Calculated properties

TASK predicts that a single oxygen vacancy flanked by 2 N that substitute for 2 O, near the interface of amorphous HfO<sub>2</sub> on amorphous In<sub>3</sub>GaZn<sub>2</sub>O<sub>8</sub> (depth in a-HfO<sub>2</sub> = 0.1 Å, relative to interface 1) (remark: one site in one model; the glass itself may hold the carrier; involves a charge at which two N have bonded as N2 or its anion; the defect moves or rebonds away from this site; the same calculation in HSE06 missed its lab check) has a +6/+5 trap level above the valence band edge of amorphous In<sub>3</sub>GaZn<sub>2</sub>O<sub>8</sub> of 0.74 eV and a +5/+3 trap level above the valence band edge of amorphous In<sub>3</sub>GaZn<sub>2</sub>O<sub>8</sub> of 0.69 eV.
TASK gives interstitial O near the a-Al<sub>2</sub>O<sub>3</sub>/a-In<sub>3</sub>GaZn<sub>2</sub>O<sub>8</sub> interface (2.7 Å into the amorphous In3GaZn2O8 from interface 1, bonded to 1 In + 1 O + 1 Zn at charge +1, bonded to 2 Ga + 1 In at charge -2) (remark: one site in one model; the glass itself may hold the carrier; the defect moves or rebonds away from this site; not converged with the cell's size; the same calculation in HSE06 missed its lab check) a 0/-2 trap level above the valence band edge of amorphous In<sub>3</sub>GaZn<sub>2</sub>O<sub>8</sub> of 0.33 eV.